DFT results

Calculations on a surface O atom (bonded to H and Si; donating an H bond to O; 1.2 Å below the adsorbate-free surface's top heavy atom) beside reacted H2O (split into OH (on Si) and H (on O)) on surface of dried amorphous SiO2, with exposed Si atoms under strain and 1.4 free OH per square nanometre (coverage 0.69 per nm²) with r²SCAN+rVV10 (remark: one small patch, and a learned potential made the glass; the surface is metastable, as it has a lower form; other products may be lower) yield a bond length O-H of 0.97 Å, a bond length O-Si of 1.60 Å and a hydrogen-bond length from H to its acceptor (donated to O) of 1.81 Å.